Ba2AlS4 [P-1, no. 2], (100) surface plane, top layer S, then AlS, from the bulk band edges by r2SCAN+rVV10 => CBM depth below vacuum 2.78 eV